Simulation summary

LiBeP in P4/nmm, #129 | DFT (r2SCAN) | magnetic moment: 0.00 Bohr magnetons per atom